With r2SCAN+rVV10, we obtain for K2U2NpS6 (space group C2/m) a transport spin polarization of 100 %.

Calculations on Sc₃Te₂Se (space group C2/m) with r²SCAN yield a formation energy from the elements of -1.5 eV/atom.

Calculations on Zr₂Y (space group Cmcm) with r²SCAN yield a ρλ along the worst axis of 59.7 ×10⁻¹⁶ Ω m².

Calculations on Ga₃IrZr₃Ge₂ (space group P-62m) with r²SCAN yield a B0 of 139 GPa.

With r²SCAN, we obtain for Ag₂Y₃Ca (space group Pmc2₁) an electric field gradient (EFG) Vzz at calcium nuclei of -0.26 ×10²¹ V/m², an EFG asymmetry parameter η at the Ca site of 0.91, a magnitude of the Ca quadrupole coupling constant of 0.261 MHz and a highest-frequency Ca NQR line of 0.051 MHz.

Calculations on LaCmV₂O₈ (space group I-4m2) with r²SCAN yield an effective valence band density of states (300 K) of 3.8e+20 cm⁻³, an energy separation to the next valence band of the same spin of 0.00 eV and a magnitude of the VBM offset between spin channels of 0.67 eV.

With HSE06, we obtain for CrZnBaF₇ (space group P2₁/c) a theoretical E_gap of 5.8 eV.

With r2SCAN+U, we obtain for Ruddlesden-Popper Fe₃Sr₄O₁₀ a ħω_p (intraband, unscreened) of 2.59 eV, a lowest bare plasma energy over all polarisations of 0.57 eV, a lowest plasmon excitation energy of 4.12 eV, a width of the transparent region above the plasmon frequency of 0.00 eV, a fraction of incident sunlight absorbed by an opaque specimen of 68 % and a luminous transmittance T_lum for a 10 nm thin film of 67 %.

With r2SCAN+U, we obtain for NpCrHgO₆ (space group C2/c) a Js of 0.28 T.

With r²SCAN, we obtain for RhMnHf₂ (space group P4/mmm) a shortest Hf–Mn distance of 2.77 Å and a shortest Hf–Rh distance of 2.77 Å.

With r²SCAN, we obtain for YBiCu2O2S2 (space group P4mm) a copper 3d occupation number per atom of 9.8, a VBM-referenced center of mass of the occupied Cu 3d partial DOS of -2.02 eV, an oxygen 2p occupation number per atom of 4.9, a VBM-referenced center of mass of the occupied O 2p partial DOS of -4.31 eV, a sulfur 3p occupation number per atom of 5.0 and a VBM-referenced center of mass of the occupied S 3p partial DOS of -3.79 eV.

Calculations on ZnCu₂Ir (space group P4/mmm) with r²SCAN yield an ε2 at 0.5 eV excluding the intraband (Drude) term of 20, an ε2 at 0.75 eV excluding the intraband (Drude) term of 28, an ε2 at 1 eV excluding the intraband (Drude) term of 33, an ε2 at 1.25 eV excluding the intraband (Drude) term of 23, an ε2 at 1.5 eV excluding the intraband (Drude) term of 23 and an ε2 at 2 eV excluding the intraband (Drude) term of 23.